When TiZrHfS3Se3 in Cm, monoclinic is calculated with HSE06+D3(BJ), the calculated E_gap is 0.90 eV.
When NbSSe in R3m, rhombohedral is calculated with HSE06+D3(BJ), the calculated E_gap is 0.00 eV.
When GaCo6MgC2 in Fm-3m, cubic (↑↓↑↓ spin stacking of (111) planes) is calculated with WC, the calculated E_gap is 0.00 eV.
We ran r2SCANh on CBrN in R3m, rhombohedral and found that its calculated E_gap is 6.52 eV.
When Rb2MgCdF6 in Fm-3m (+2% biaxial strain in the (001) plane, other dimensions held) is calculated with PBEsol+D3, the calculated E_gap is 4.73 eV.
When PdSrO3 in P6_3/mmc, hexagonal (in the BaPdO3 lattice) is calculated with DD-r2SCANH, the calculated E_gap is 3.73 eV.
When TiSHCl in R3m, rhombohedral (in the ZrSHCl lattice) is calculated with HSE06+D3(BJ), the calculated E_gap is 1.85 eV.
We ran WC on Be12Ti in I4/mmm and found that its calculated E_gap is 0.00 eV.